Task: estimate the r²SCAN ΔSCF result for a Mo atom (bonded to 1 N at 2.08 Å and 9 Mo at 2.60 to 3.19 Å; bonded to the added N; in the electrode's outer plane) at N on O's site (1.4 Å outside the electrode's outer plane) in a stack of m-HfO2(010) between Mo(110) electrodes (remark: atoms' shifts narrowly missed their lab check; one small model of the interface).
Answer: Mo 3d chemical shift relative to the same atom in the absence of the defect -0.09 eV